fluorinated monoclinic HfO2(-111) with a surface F density of 18.3 × 10¹⁴ cm⁻², surface Hf atom (bonded to 3 O and 4 F, and to Cl of the adsorbate; 1.8 Å below the adsorbate-free surface's top heavy atom) beside intact adsorbed HfCl4, coverage 0.76 × 10¹⁴ cm⁻² by r2SCAN ΔSCF on r2SCAN+rVV10 geometries (remark: its lab check passed, but had no case like this; the surface is metastable, as it has a lower form; partly dissociated, with a bond stretched by over 18%; a bond of the surface opens; less sure, as electrons probably drifted into a level that the hole pulls down; less sure for a transition metal in a compound) -> Hf 4f7/2 BE shift from the substrate signal 0.96 eV, final-state relaxation term in BE(Hf 4f7/2) − BE(substrate Hf 4f7/2) 0.11 eV